First-principles data

When an O atom (bonded to 1 Ga and 2 Zn; to 1 In, 1 Ga and 2 Zn without the defect; 3.09 Å from the defect) at an O vacancy holding two H (charge +2; as one H on metal and a hydroxyl; the missing O was bonded to 3 In and 1 Zn; nearest metals Zn at 1.9 Å, In at 2.1 Å, In at 2.2 Å, Ga at 3.7 Å and In at 3.8 Å) in amorphous 2:1:2 indium-gallium-zinc oxide is calculated with HSE06 on r2SCAN geometries (remark: such values missed their lab check; a learned potential made the glass; the sign means little, as η is near 1), the electric quadrupole coupling constant C_Q of the O-17 nucleus is -2.42 MHz.

When an O atom (bonded to 1 Ga and 3 Zn; 2.59 Å from the defect) at interstitial H (charge -1; as H on metal; nearest metals In at 1.8 Å, Zn at 1.9 Å, Zn at 2.5 Å, Zn at 3.0 Å and Zn at 3.0 Å) in amorphous 1:3:6 indium-gallium-zinc oxide is calculated with r2SCAN (remark: such values missed their lab check; a learned potential made the glass; usually not the lowest form at this charge), the electric quadrupole coupling constant C_Q of the O-17 nucleus is 2.42 MHz and the quadrupole asymmetry parameter η is 0.57.

When an O atom (bonded to 2 Ga and 2 Zn; 3.55 Å from the defect) at an O vacancy (charge 0; the missing O was bonded to 4 Zn; nearest metals Zn at 1.4 Å, Zn at 1.4 Å, Zn at 1.7 Å, Zn at 3.1 Å and Zn at 3.4 Å) in amorphous Ga-Zn oxide (Ga:Zn = 1:2) is calculated with LAK on r2SCAN geometries (remark: such values missed their lab check; a learned potential made the glass), the electric quadrupole coupling constant C_Q of the O-17 nucleus is -3.48 MHz.

When an O atom (neighbours In at 2.12 Å (which has 4 O), In at 2.15 Å (6 O), In at 2.32 Å (6 O), In at 2.35 Å (6 O); 3.56 Å from the defect) at interstitial H (charge -1; as H on metal; nearest metals In at 2.0 Å, In at 2.1 Å, In at 2.4 Å, In at 2.8 Å and In at 3.3 Å) in In2O3 in the amorphous phase is calculated with HSE06 on r2SCAN geometries (remark: such values missed their lab check; a learned potential made the glass; usually not the lowest form at this charge), the electric quadrupole coupling constant C_Q of the O-17 nucleus is 4.47 MHz and the quadrupole asymmetry parameter η is 0.62.

When an O atom (bonded to 1 In and 2 Ga; 3.71 Å from the defect) at interstitial H (charge +1; as a hydroxyl; nearest metals Ga at 2.5 Å, In at 2.6 Å, In at 2.9 Å, Ga at 3.1 Å and Ga at 3.2 Å) in amorphous In-Ga oxide (In:Ga = 1:1) is calculated with LAK on r2SCAN geometries (remark: such values missed their lab check; a learned potential made the glass), the electric quadrupole coupling constant C_Q of the O-17 nucleus is 5.01 MHz.

We ran LAK on r2SCAN geometries on an O atom (bonded to 3 In and 1 Ga; 2.69 Å from the defect) at an O vacancy (charge 0; the missing O was bonded to 1 In, 2 Ga and 1 Zn; nearest metals In at 1.6 Å, Ga at 1.6 Å, Ga at 2.7 Å, Zn at 3.1 Å and Ga at 3.2 Å) in amorphous 3:2:1 indium-gallium-zinc oxide (remark: such values missed their lab check; a learned potential made the glass; the structure isn't a minimum in HSE06) and found that its electric quadrupole coupling constant C_Q of the O-17 nucleus is 1.54 MHz.

We ran LAK on r2SCAN geometries on an O atom (bonded to 2 In and 1 Zn; 3.05 Å from the defect) at interstitial H (charge +1; as a hydroxyl; nearest metals Zn at 2.4 Å, In at 2.5 Å, Zn at 2.7 Å, In at 2.7 Å and Ga at 3.0 Å) in amorphous 2:1:3 indium-gallium-zinc oxide (remark: such values missed their lab check; a learned potential made the glass; includes a lasting rearrangement of the glass) and found that its electric quadrupole coupling constant C_Q of the O-17 nucleus is 5.02 MHz.

When an O atom (neighbours In at 2.08 Å (which has 4 O), In at 2.23 Å (5 O), In at 2.24 Å (6 O); 3.19 Å from the defect) at interstitial H (charge -1; as H on metal; nearest metals In at 1.8 Å, In at 2.0 Å, In at 2.1 Å, Ga at 3.2 Å and In at 3.5 Å) in amorphous InGaO_x (In/Ga = 2/1) is calculated with r2SCAN (remark: such values missed their lab check; a learned potential made the glass; usually not the lowest form at this charge), the electric quadrupole coupling constant C_Q of the O-17 nucleus is 5.15 MHz and the quadrupole asymmetry parameter η is 0.33.

When an O atom (bonded to 2 In and 1 Zn; 3.49 Å from the defect) at an O vacancy with one H 3.4 Å away (charge -1; as H on metal; the missing O was bonded to 2 Ga and 2 Zn; the metals nearest to the vacant site are Zn at 1.3 Å, Zn at 1.6 Å, Ga at 2.3 Å, In at 2.8 Å and Ga at 3.2 Å) in a-InGaZnO4 obtained at a quenching rate of 3 K ps⁻¹ is calculated with r2SCAN (remark: such values missed their lab check; a learned potential made the glass; it may ionize in a larger cell; metals trap two of the electrons, and in HSE06 such forms are almost never as stable as charge +1), the electric quadrupole coupling constant C_Q of the O-17 nucleus is 6.33 MHz and the quadrupole asymmetry parameter η is 0.43.

When an O atom (bonded to 4 Zn at 1.93 to 1.97 Å) in amorphous 1:1:4 indium-gallium-zinc oxide (quenched structure 6, no defects) is calculated with HSE06 on r2SCAN geometries (remark: such values missed their lab check; a learned potential made the glass), the electric quadrupole coupling constant C_Q of the O-17 nucleus is -2.56 MHz.

We ran r2SCAN on an O atom (bonded to 2 In and 1 Zn; to 3 In and 1 Zn without the defect; 2.88 Å from the defect) at an O vacancy holding one H (charge +1; as H on metal; the missing O was bonded to 3 In; nearest metals In at 1.7 Å, In at 2.0 Å, In at 3.3 Å, Zn at 3.5 Å and In at 3.6 Å) in amorphous InZnO_x (In/Zn = 2/1) (remark: such values missed their lab check; a learned potential made the glass; includes a lasting rearrangement of the glass) and found that its electric quadrupole coupling constant C_Q of the O-17 nucleus is 2.85 MHz and its quadrupole asymmetry parameter η is 0.45.

When an O atom (bonded to 3 Ga; 3.05 Å from the defect) at an O vacancy (charge 0; the missing O was bonded to 3 Ga; nearest metals Ga at 1.7 Å, Ga at 2.2 Å, Ga at 2.2 Å, Ga at 3.4 Å and Ga at 3.5 Å) in amorphous InGaO_x (In/Ga = 1/5) is calculated with HSE06 on r2SCAN geometries (remark: such values missed their lab check; a learned potential made the glass; includes a lasting rearrangement of the glass), the electric quadrupole coupling constant C_Q of the O-17 nucleus is 5.18 MHz.

When an O atom (bonded to 2 Ga and 1 Zn at 1.82 to 2.18 Å) in amorphous GaZnO_x (Ga/Zn = 1/1) (quenched structure 3, no defects) is calculated with r2SCAN (remark: such values missed their lab check; a learned potential made the glass), the electric quadrupole coupling constant C_Q of the O-17 nucleus is 3.91 MHz and the quadrupole asymmetry parameter η is 0.39.

When an O atom (bonded to 2 In and 2 Zn at 2.06 to 2.20 Å) in amorphous In-Ga-Zn oxide (In:Ga:Zn = 5:1:6) (defect-free, quenched sample 5) is calculated with r2SCAN (remark: such values missed their lab check; a learned potential made the glass), the electric quadrupole coupling constant C_Q of the O-17 nucleus is 4.95 MHz and the quadrupole asymmetry parameter η is 0.37.

We ran r2SCAN on an O atom (bonded to 1 In and 3 Zn; 3.17 Å from the defect) at an O vacancy holding one H (charge -1; as H on metal; the missing O was bonded to 2 In and 2 Zn; nearest metals Zn at 1.9 Å, In at 1.9 Å, Zn at 2.1 Å, In at 2.4 Å and Zn at 2.7 Å) in amorphous In-Zn oxide (In:Zn = 1:3) (remark: such values missed their lab check; a learned potential made the glass; it may ionize in a larger cell; metals trap two of the electrons, and in HSE06 such forms are almost never as stable as charge +1) and found that its electric quadrupole coupling constant C_Q of the O-17 nucleus is 1.29 MHz and its quadrupole asymmetry parameter η is 0.65.

We ran LAK on r2SCAN geometries on an O atom (bonded to 3 Ga; 3.21 Å from the defect) at an O vacancy holding two H (charge 0; as two H on metals; the missing O was bonded to 1 In, 1 Ga and 2 Zn; nearest metals Zn at 1.9 Å, Zn at 2.0 Å, In at 2.2 Å, Ga at 2.3 Å and Ga at 3.6 Å) in amorphous 1:4:1 indium-gallium-zinc oxide (remark: such values missed their lab check; a learned potential made the glass; includes a lasting rearrangement of the glass) and found that its electric quadrupole coupling constant C_Q of the O-17 nucleus is 3.81 MHz.

We ran HSE06 on r2SCAN geometries on an O atom (bonded to 3 In and 1 Zn; 3.20 Å from the defect) at interstitial H (charge -1; as H on metal; nearest metals In at 2.0 Å, In at 2.0 Å, Zn at 2.6 Å, Zn at 3.0 Å and Ga at 3.2 Å) in amorphous 5:1:3 indium-gallium-zinc oxide (remark: such values missed their lab check; a learned potential made the glass; usually not the lowest form at this charge) and found that its electric quadrupole coupling constant C_Q of the O-17 nucleus is -1.50 MHz.

When an O atom (bonded to 1 In and 2 Ga; 3.48 Å from the defect) at interstitial H (charge +1; as a hydroxyl; nearest metals Ga at 2.5 Å, Ga at 2.7 Å, Ga at 2.7 Å, In at 2.7 Å and Ga at 3.3 Å) in amorphous In-Ga oxide (In:Ga = 1:2) is calculated with r2SCAN (remark: such values missed their lab check; a learned potential made the glass), the electric quadrupole coupling constant C_Q of the O-17 nucleus is 5.21 MHz and the quadrupole asymmetry parameter η is 0.70.

When an O atom (bonded to 3 Ga; 2.87 Å from the defect) at an O vacancy (charge +2; the missing O was bonded to 2 Ga and 1 Zn; nearest metals Zn at 2.1 Å, Ga at 2.4 Å, Ga at 2.6 Å, Ga at 2.9 Å and Ga at 3.2 Å) in amorphous GaZnO_x (Ga/Zn = 5/1) is calculated with HSE06 on r2SCAN geometries (remark: such values missed their lab check; a learned potential made the glass), the electric quadrupole coupling constant C_Q of the O-17 nucleus is 6.62 MHz.

When an O atom (bonded to 1 Ga and 2 Zn; 3.64 Å from the defect) at interstitial H (charge -1; as H on metal; nearest metals Zn at 1.7 Å, Zn at 1.7 Å, Ga at 2.9 Å, Zn at 3.2 Å and Zn at 3.2 Å) in amorphous GaZnO_x (Ga/Zn = 1/5) is calculated with LAK on r2SCAN geometries (remark: such values missed their lab check; a learned potential made the glass; usually not the lowest form at this charge), the electric quadrupole coupling constant C_Q of the O-17 nucleus is 4.33 MHz.

We ran LAK on r2SCAN geometries on an O atom (neighbours Zn at 1.86 Å (which has 4 O), In at 2.03 Å (5 O), In at 2.12 Å (5 O); 2.11 Å from the defect) at an O vacancy (charge +2; the missing O was bonded to 3 In; nearest metals In at 2.1 Å, In at 2.1 Å, In at 2.7 Å, Zn at 3.0 Å and In at 3.8 Å) in amorphous InZnO_x (In/Zn = 5/1) (remark: such values missed their lab check; a learned potential made the glass) and found that its electric quadrupole coupling constant C_Q of the O-17 nucleus is 2.85 MHz and its quadrupole asymmetry parameter η is 0.35.

When an O atom (bonded to 2 Ga and 1 Zn; 2.37 Å from the defect) at interstitial H (charge -1; as H on metal; nearest metals Ga at 1.6 Å, Zn at 1.8 Å, Ga at 3.1 Å, In at 3.2 Å and Ga at 3.3 Å) in amorphous 1:3:2 indium-gallium-zinc oxide is calculated with LAK on r2SCAN geometries (remark: such values missed their lab check; a learned potential made the glass; usually not the lowest form at this charge), the electric quadrupole coupling constant C_Q of the O-17 nucleus is 5.04 MHz.

We ran LAK on r2SCAN geometries on an O atom (bonded to 1 In, 1 Ga and 1 Zn; to 1 In, 1 Ga and 2 Zn without the defect; 2.91 Å from the defect) at an O vacancy holding two H (charge +2; as one H on metal and a hydroxyl; the missing O was bonded to 1 In and 2 Zn; nearest metals Zn at 1.9 Å, Zn at 2.0 Å, In at 2.1 Å, In at 3.3 Å and Ga at 3.4 Å) in amorphous In-Ga-Zn oxide (In:Ga:Zn = 3:1:2) (remark: such values missed their lab check; a learned potential made the glass) and found that its electric quadrupole coupling constant C_Q of the O-17 nucleus is 4.11 MHz.

When an O atom (bonded to 3 In and 1 Ga; 3.27 Å from the defect) at an O vacancy holding two H (charge 0; as two H on metals; the missing O was bonded to 3 In and 1 Ga; nearest metals Ga at 2.1 Å, In at 2.2 Å, In at 2.2 Å, In at 2.3 Å and In at 3.6 Å) in amorphous InGaO_x (In/Ga = 3/1) is calculated with LAK on r2SCAN geometries (remark: such values missed their lab check; a learned potential made the glass), the electric quadrupole coupling constant C_Q of the O-17 nucleus is -2.38 MHz.